Crystal	Case	Method	Remark	Result
a-HfO₂ (6.7 OH/nm²)	Br atom (bonded to Si; accepting an H bond from O; one of 3 alike) of intact adsorbed SiBr4, coverage 0.84 × 10¹⁴ cm⁻²	r2SCAN ΔSCF on r2SCAN+rVV10 geometries	not checked against measurements; one small patch, and a learned potential made the glass; at best metastable, as a reacted form is lower	Br 3d5/2 XPS chemical shift referenced to the Br atom bonded to Si in the free SiBr₄ molecule -3.54 eV; Br 3d5/2 binding-energy shift excluding final-state relaxation, relative to Br bound to Si in gaseous SiBr₄ -2.29 eV; screening contribution to the Br 3d5/2 binding energy shift with respect to Br bound to Si in gaseous SiBr₄ -1.25 eV
Ir(111)-(2×2)-O (θ = 1/4, fcc sites)	Br atom (bonded to Ir of the surface) of adsorbed atomic Br, coverage 0.98 × 10¹⁴ cm⁻²	r2SCAN ΔSCF on r2SCAN+rVV10 geometries	not checked against measurements	ΔBE(Br 3d5/2) vs. Br bonded to H in HBr(g) (adsorbate-free surface work function Φ added) -4.32 eV; Br 3d5/2 BE shift, initial-state part (adsorbate-free surface WF added, reference: Br bonded to H in gas-phase HBr) -0.22 eV; Br 3d5/2 BE shift due to final-state effects, referenced to Br bound to H in HBr vapor (WF of the adsorbate-free surface added to the BE) -4.10 eV